transition-state theory on r2SCAN+rVV10 (no better than guessing on published processes) gives the initial uptake of tetrakis(dimethylamido)molybdenum after the inhibitor bis(dimethylamino)dimethylsilane (100 Pa; a layer with a one-molecule gap in each cell wherever it stays) on bare Mo(110) versus amorphous Si3N4 with 4.3 NH2 and 4.3 NH per nm² (precursor at 10 Pa) (remark: this method missed its lab check on sticking probabilities; first steps on ideal surfaces, not a film's selectivity; one patch of a glass that a learned potential made; the reference surface relaxed to a lower form; the slab has a lower form; this approach missed its lab check on selectivity; uptake on Mo(110) is rough) a log10 of the uptake rate on Mo(110) over that on Si3N4 (150 °C) of 5.5.